DFT results

monoclinic hafnium oxide in P21/c, monoclinic, native oxygen interstitial paired with a zirconium atom occupying a hafnium lattice site, charge +2, atom: Hf with 8 O at 2.04 to 2.27 Å, 2.3 Å from the defect by PBEsol ΔSCF on r2SCAN geometries (remark: such values missed their lab check, which had only other elements; the frozen core may make Hf's shifts 10 to 20% too large) -> Hf 4f core-level binding energy shift from the defect-free crystal 0.65 eV
monoclinic HfO2(001) film on an amorphous SiO2 substrate, Hf atom (bonded to 6 O at 1.90 to 2.64 Å; 2.5 Å from the defect's centre; 0.8 Å into the monoclinic HfO2 from the interface) at an O vacancy (charge +1; spin moment 1 μB; 2.6 Å into the monoclinic HfO2 from the interface) in a stack by PBEsol ΔSCF on HSE06 geometries (remark: atoms' shifts narrowly missed their lab check; one small model of the interface; the mean of any spin-split line; includes a move of the unpaired electrons, which photoemission may not show; the frozen core made Hf's shifts 21% too large in test molecules) -> Hf 4f BE shift vs. the mean BE inside defect-free m-HfO2 -0.08 eV
TiN(001)/a-HfO2/TiN(001) MIM structure with 5.2 added oxygen atoms per nm², Hf atom (bonded to 6 O at 1.96 to 2.54 Å; 2.6 Å from the defect's centre; 5.5 Å into the amorphous HfO2 from the electrode's outer plane) at an O vacancy (4.2 Å into the amorphous HfO2 from the electrode's outer plane) in a stack by r2SCAN ΔSCF (remark: atoms' shifts narrowly missed their lab check; one small model of the interface; the stack has a lower, rebuilt form; includes a wider rearrangement of the stack; atoms move off their sites; the defect has rebonded away from its first site; the shift's zero is unsure by a few tenths of an eV; the frozen core made Hf's shifts 21% too large in test molecules) -> Hf 4f XPS chemical shift from the mean binding energy 3–5.5 Å from the metal electrode in defect-free amorphous HfO2 0.19 eV
amorphous HfO2 on amorphous Al2O3, Hf atom (bonded to 5 O at 2.03 to 2.31 Å; 2.1 Å from the defect's centre; 2.8 Å into the amorphous HfO2 from the interface) at an O vacancy (charge -1; spin moment 1 μB; 1.7 Å into the amorphous HfO2 from the interface) in a stack by r2SCAN ΔSCF on HSE06 geometries (remark: atoms' shifts narrowly missed their lab check; one small model of the interface; the mean of any spin-split line; includes a wider rearrangement of the stack; the frozen core made Hf's shifts 21% too large in test molecules) -> ΔBE (Hf 4f, same atom, with defect minus without) -1.56 eV
In-terminated InAs(001) capped with HfO2, Hf atom (bonded to 6 O at 1.94 to 2.29 Å; 5.6 Å into the amorphous HfO2 from the interface) in a stack by PBEsol ΔSCF on HSE06 geometries (remark: atoms' shifts narrowly missed their lab check; one small model of the interface; the frozen core made Hf's shifts 21% too large in test molecules) -> core-level shift (CLS) of Hf 4f from its mean binding energy at interior sites of the amorphous HfO2 -0.33 eV, initial-state shift ΔEB of the Hf 4f level relative to its mean in the interior of the amorphous HfO2 -0.42 eV, final-state term of ΔEB(Hf 4f) relative to the mean line inside the a-HfO2 0.09 eV
HZO in Pc, monoclinic, hydrogen interstitial paired with the oxygen vacancy, polar orthorhombic phase, Hf and Zr in alternate (001) planes, charge -3, on the O site with 2 Zr at 2.04 to 2.16 Å and 1 Hf at 2.13 Å, atom: Hf with 1 H at 2.04 Å and 6 O at 2.04 to 2.22 Å, 2.0 Å from the defect by PBEsol ΔSCF on r2SCAN geometries (remark: such values missed their lab check, which had only other elements; the frozen core may make Hf's shifts 10 to 20% too large; less sure, as charge may have moved towards the hole) -> Hf 4f core-level binding energy shift from the defect-free crystal -0.68 eV